formula  symmetry  system  functional  remark  result
amorphous In-Ga-Zn oxide (In:Ga:Zn = 4:1:1)  -  In atom (bonded to 6 O; 2.95 Å from the defect) at an O vacancy holding one H (charge -1; as H on metal; the missing O was bonded to 4 In; nearest metals In at 1.6 Å, In at 2.0 Å, In at 2.3 Å, In at 2.7 Å and In at 3.8 Å)  LAK on r2SCAN geometries  such values missed their lab check, which had only other elements; a learned potential made the glass; it may ionize in a larger cell; metals trap two of the electrons, and in HSE06 such forms are almost never as stable as charge +1  quadrupole coupling constant C_Q of ¹¹⁵In -152 MHz
wurtzite BeO  P63mc  F on O's site, net spin 0 μB at charge +1 and 1 μB at charge 0  r2SCAN  one charge is never the lowest (negative U); such values missed their lab check  reorganization energy in charge state +1, from the optimized geometry of charge state 0 2.74 eV; Huang–Rhys factor for lattice relaxation after the charge-state change 0 → +1, evaluated in charge state +1 46; ħω_eff, charge state q = +1, along the +1/0 configuration coordinate 55 meV; ħω_eff, charge state q = 0, along the +1/0 configuration coordinate 53 meV; PL FWHM (0 K, hole capture, initial charge 0) 0.96 eV
monoclinic ZrO2  P21/c  Cl on O's site next to Y on Zr's site, charge -1, spin 1/2, on the O site with 3 Zr at a mean 2.09 Å, about C1 symmetry, nucleus: Y with 6 O at 2.16 to 2.35 Å and 1 Cl at 2.67 Å, part of the defect, 3.65 Å from the atom with the most spin  DD-PBE0 on HSE06 geometries  hardly checked against measurements for such a metal; the isotropic part lacks core polarization  ⁸⁹Y Fermi contact coupling a_iso 0.33 MHz; ⁸⁹Y uniaxial hyperfine constant (A∥ − a_iso)/2 0.06 MHz
bare (110) surface of GaAs  -  etch step *AsH2 + *AsH → *As + AsH3(g) (AsH3 forming from AsH2 and a neighbouring AsH; once the site has reacted with 3 HCl), simulation cell of 1.35 nm²  r2SCAN+rVV10  not checked against measurements; the initial surface may have a lower form; the product's form varies between like surfaces  ΔE_rxn (to separated products) 1.91 eV; ΔE (adsorbed products, before desorption) 1.07 eV
α-alumina  R3̄c  Ta in an interstitial position, N↑ − N↓ equivalent to 1 μB at q = +2 and 2 μB at q = +1  r2SCAN  one charge is never the lowest (negative U); such barriers missed their lab check, and real ones can be far lower  classical electron trapping barrier from configuration-coordinate potential energy curves, defect charge +2 before capture 0.65 eV; Marcus barrier for electron capture in charge state +2 0.63 eV
a shorted capacitor of wurtzite Zn0.67Mg0.33O (0001) between C-ended TiC(111) electrodes  -  8 cation planes thick, ordered alloy with zigzag chains of the rarer cation, rock-salt TiC strained to fit the film, single domain, planes counted from the interface that the polarization points away from  r2SCAN+rVV10  not checked against measurements; the electrode is strained by up to 6.1%; an electrode reconstructed; an interface reacted  polar cation–anion off-centring along the film normal in cation layer 1 1.07 Å; polar cation–anion off-centring along the film normal in cation layer 2 0.57 Å; polar cation–anion off-centring along the film normal in cation layer 3 0.57 Å; polar cation–anion off-centring along the film normal in cation layer 4 0.58 Å; polar cation–anion off-centring along the film normal in cation layer 5 0.58 Å; polar cation–anion off-centring along the film normal in cation layer 6 0.57 Å
diamond cubic silicon  -  complex formed by Ni in an interstitial position and substitutional Se, N↑ − N↓ equivalent to 0 μB at q = +2 and 1 μB at q = +1  HISS  such values missed their lab check  vertical optical emission energy, conduction band to defect, charge +2 before capture 0.62 eV; vertical photoionisation energy for electron release from charge state +1 0.75 eV; vertical emission energy for radiative capture of a hole by the defect in charge state +1 0.67 eV; vertical photoionisation energy for hole release from charge state +2 0.80 eV
titanium disilicide (TiSi₂)  Fddd  freestanding (010) thin film (t = 3.09 nm), a < b < c, 45 atomic layers, both surfaces Si-terminated and cut 0.72 Å above the next Ti layer, T = 300 K, transport along [100], projected onto atomic spheres  r2SCAN  -  G_layer/G_total (ballistic, layer 43 from the top, Si) 0.7 %; G_layer/G_total (ballistic, layer 44 from the top, Ti) 8.9 %; G_layer/G_total (ballistic, layer 45 from the top, Si) 1.4 %